Computed values

## LaCm3(PO4)4 in Cm
HSE06 results
computed band gap: 6.93 eV

## orthorhombic FeRbO2
r2SCAN+U shifted to the HSE06 gap results
long-wavelength index of refraction: 1.85
clamped-ion dielectric permittivity ε(∞): 3.41
refractive index n (λ = 589 nm): 1.90
Δn (long-wavelength limit): 0.014
birefringence at 589 nm: 0.016
ν_d: 23

## RhCaSrSi in R3m
r2SCAN+rVV10 results
CIE L*: 78
a*: 15
color parameter b*: 7
chroma C*: 16

## CsBe2PH2 in Cmcm
r²SCAN results
average volume per atom: 17.8 A^3/atom

## PuPb2TlBr8 in P2/m
r2SCAN+rVV10 shifted to the HSE06 gap results
energy at which direct absorption first reaches 1 per micrometre: 3.32 eV
computed absorption edge offset above E_g: 0.52 eV
energy at which direct absorption first reaches 10 per micrometre: 5.24 eV
α at 589 nm (direct transitions only): 0.00 per μm
ideal solar cell efficiency for a 0.5 μm thick absorber with direct absorption only: 1.0 %

## Mn4NiCuSe8 in F-43m
r²SCAN results
intraband plasma frequency: 2.22 eV
r.m.s. Fermi speed: 2.70 ×10⁵ m/s
bulk resistivity × electron mean free path: 33.0 ×10⁻¹⁶ Ω m²
spin polarization of the current: 99 %

## ReTlNa2Cl8 in P2/m
r2SCAN+rVV10 results
separation of the two highest valence bands in the VBM spin channel: 0.48 eV

## CrSiF6 in P-1
r2SCAN+U results
m_e* (DOS): 9.0 m₀
effective conduction band density of states (300 K): 6.8e+20 per cm³
gap to the next-higher conduction band in the same spin channel: 3.08 eV
separation between E_c↑ and E_c↓: 2.13 eV
m_h*: 31 m₀
m*_DOS,h: 17 m₀

## TaMnCa2O6 in P-1
r2SCAN+U results
B/G: 2.02
speed of sound (longitudinal): 6.86 km/s
transverse sound velocity: 3.74 km/s
mean acoustic wave velocity: 4.18 km/s
θ_D: 546 K
minimum phonon thermal conductivity: 1.5 W m⁻¹ K⁻¹

## Tl2NaSbS4 in Pmn2_1
r2SCAN+rVV10 results
formation enthalpy: -0.51 eV atom⁻¹

## Bi3Ir2Mg8 in Cmmm
r²SCAN results
computed electronic band gap E_g with SOC included: 0.00 eV

## Sr2BiFeO6 in I4/m
r2SCAN+U results
m_e* (DOS): 0.62 m₀
effective conduction band density of states (300 K): 1.2e+19 per cm³
gap to the next-higher conduction band in the same spin channel: 1.03 eV
m_h*: 0.90 m₀
m*_DOS,h: 2.1 m₀
effective density of states in the valence band at room temperature: 7.8e+19 per cm³

## GaPdBa in Pbcm
r²SCAN results
ρλ product along the least favorable axis: 55.6 ×10⁻¹⁶ Ω m²

## GaNb2 in I4/mcm
r²SCAN results
magnitude of C_Q(Ga): 28.2 MHz
highest zero-field quadrupole resonance frequency of the Ga nuclei: 14.1 MHz

## In3BiTe4 in Immm
r2SCAN+rVV10 results
intraband plasma frequency: 4.97 eV
r.m.s. Fermi speed: 7.24 ×10⁵ m/s
bulk resistivity × electron mean free path: 15.6 ×10⁻¹⁶ Ω m²
lowest free-carrier plasma energy: 4.77 eV
largest intraband plasma frequency: 5.18 eV
resistivity–mean free path product along the best axis: 14.7 ×10⁻¹⁶ Ω m²

## AlNiNd3S7 in P6_3
r²SCAN results
largest local spin moment inside an atomic sphere, neglecting 4f moments: 1.39 Bohr magnetons
mean spin-splitting energy over the uppermost 1 eV of the occupied bands: 0.019 eV
mean spin splitting ⟨ΔE_s⟩ of the empty bands (lowest 1 eV): 0.008 eV
ΔE (lowest non-altermagnetic order minus lowest altermagnetic order): 0.0 meV per magnetic atom